Simulation summary

crystal	space group	system	method	remark	result	observed
B-type holmium oxide	-	-	r²SCAN	4f moments left out	total magnetic moment per atom 0.00 μB/atom	-
BaPtS	Pnma, no. 62	-	GGA-PBE	-	total magnetic moment per atom 0.00 μB/atom	-
KCr3SiO8	Cm	-	r²SCAN	the magnetic order is undecided	total magnetic moment per atom 0.54 μB/atom	-
Gd2H3S3Sc	P-62m, no. 189	-	r²SCAN	-	average volume per atom 14.6 A^3/atom	-
CaEuZr2O6	Pmn21	-	r²SCAN	-	average volume per atom 13.3 A^3/atom	-
ordered BaHf0.5Ti0.5Se3	Cm, no. 8	-	r2SCAN+rVV10	-	enthalpy of formation -1.83 eV/atom	-
ordered Hf2Ta0.5Nb1.5O9	P1, no. 1	no spin	r2SCAN+rVV10	-	average volume per atom 10.2 A^3/atom	-
Mn4YZr	F-43m, no. 216	-	r²SCAN	-	computed band-gap energy 0.00 eV	-
BaF8Yb2	C2/m, no. 12	-	GGA-PBE	-	computed band-gap energy 0.19 eV	-
CdNaP	F-43m, no. 216	-	r²SCAN	-	enthalpy of formation -0.42 eV/atom	-
N2RuSr2	I4/mmm, no. 139	-	r²SCAN	-	enthalpy of formation -0.61 eV/atom	-
vanadium(III) fluoride	R-3c, no. 167	-	r2SCAN+U+rVV10	-	ρ_calc 3.76 g/cm³; formation energy ΔE_cp relative to the most competing phases -132 meV atom⁻¹	density 3.363 g/cm³ (hexagonal)
Be2H2Ti	P6/mmm, no. 191	-	GGA-PBE	-	total magnetic moment per atom 0.00 μB/atom	-
Ca3Ag2	R-3	-	r²SCAN	-	enthalpy of formation -0.27 eV/atom	-
MoNCl3	I4/m	-	GGA-PBE	-	total magnetic moment per atom 0.00 μB/atom	-
lithium holmium fluoride	I41/a, no. 88	-	r²SCAN	4f moments left out	total magnetic moment per atom 0.00 μB/atom	saturation moment per atom 1.16 μB (scheelite, 4.2 K)
AsAu2Cs	P41212, no. 92	-	HSE	-	computed band-gap energy 1.90 eV	-
KYCl4	P2/c	-	r2SCAN0	-	enthalpy of formation -2.57 eV/atom	-
NaInTe2	I4/mcm	-	r²SCAN	-	ρ_calc 5.13 g/cm³; formation energy ΔE_cp relative to the most competing phases 7 meV atom⁻¹; cohesive energy per atom 2.75 eV/atom	-
Cu3O7Sr2Y	Pmmm, no. 47	-	r²SCAN	-	ρ_calc 5.83 g/cm³; formation energy ΔE_cp relative to the most competing phases 19 meV atom⁻¹; cohesive energy per atom 5.10 eV/atom; N(E_F) 0.18 per eV per atom	-
Co2Ga2S3Se2	C2, no. 5	-	r²SCAN	-	ρ_calc 4.43 g/cm³; formation energy ΔE_cp relative to the most competing phases 20 meV atom⁻¹; cohesive energy per atom 3.85 eV/atom	-
Ge9Mn16	I4/mmm, no. 139	-	r²SCAN	-	maximum on-site magnetic moment 3.93 μ_B; magnetic polarization J 0.00 T; absolute spin polarisation at the Fermi level 0.0 %; energy of the lowest non-ferromagnetic order relative to the ferromagnetic state -189 meV per magnetic atom	-
Ti2FeCoAs2	Immm	-	r²SCAN	-	maximum on-site magnetic moment 2.64 μ_B; magnetic polarization J 0.51 T; absolute spin polarisation at the Fermi level 39 %; energy of the lowest non-ferromagnetic order relative to the ferromagnetic state 5 meV per magnetic atom	-
CuFeS4	P21/c, no. 14	-	GGA-PBE	-	total magnetic moment per atom 0.05 μB/atom	-